DFT results

[r2SCAN+rVV10] Sc2SnO4 (Pca21): calculated smallest direct gap = 2.81 eV